{"compound": "Ca7Mn(O2)8", "space_group": "P1", "method": "r2SCAN0", "largest atomic moment [μB]": 4.34, "magnetisation [T]": 0.00, "lead of parallel spins over the best other order [meV per magnetic atom]": -3}
{"compound": "MnFeGa2", "space_group": "P4/mmm", "method": "r²SCAN", "largest atomic moment [μB]": 3.35, "magnetisation [T]": 0.00, "size of the spin polarisation at Fermi level [%]": 0.00, "lead of parallel spins over the best other order [meV per magnetic atom]": -87}
{"compound": "Li2MnN2", "space_group": "P-3m1", "method": "r2SCANh", "remark": "the magnetic order is undecided", "largest atomic moment [μB]": 2.70, "magnetisation [T]": 0.00, "lead of parallel spins over the best other order [meV per magnetic atom]": 0.0}
{"compound": "Cu5Nb24S40", "space_group": "Cm", "method": "r²SCAN", "remark": "the magnetic order is undecided", "largest atomic moment [μB]": 0.24, "magnetisation [T]": 0.00, "size of the spin polarisation at Fermi level [%]": 5}
{"compound": "TiGe8As7Te20", "space_group": "P1", "method": "r2SCAN+rVV10", "remark": "the magnetic order is undecided", "largest atomic moment [μB]": 0.85, "magnetisation [T]": 0.01, "lead of parallel spins over the best other order [meV per magnetic atom]": 0.0}
{"compound": "UCu5In", "space_group": "Pnma", "method": "r²SCAN", "largest atomic moment [μB]": 2.36, "magnetisation [T]": 0.00, "size of the spin polarisation at Fermi level [%]": 0.00, "lead of parallel spins over the best other order [meV per magnetic atom]": -22}
{"compound": "Mn6AlGe", "space_group": "C2/m", "method": "r²SCAN", "largest atomic moment [μB]": 3.54, "magnetisation [T]": 0.00, "size of the spin polarisation at Fermi level [%]": 0.00}
{"compound": "Gd2MoO6", "space_group": "C2/c", "method": "r2SCANh", "remark": "the magnetic order is undecided", "largest atomic moment [μB]": 6.87, "magnetisation [T]": 0.00, "lead of parallel spins over the best other order [meV per magnetic atom]": -1}